Task: estimate the MN15-L result for Ir1 Ti1 (P4/mmm) (-0.8% uniaxial strain along [110]).
Answer: density of states within about 0.2 eV of the Fermi level 0.919 states/eV per atom and mean Fermi velocity 4.454 10⁵ m/s

Task: estimate the PET-OMat-S+D3(BJ) (machine-learned potential) result for Br6 Ca1 Sr2 (C2/m) (remark: without LO-TO splitting).
Answer: top optical phonon 204 cm⁻¹